Simulation summary

orthorhombic zinc silicon nitride in Pna21, orthorhombic; HSE06; magnetization M 0.00 μB/atom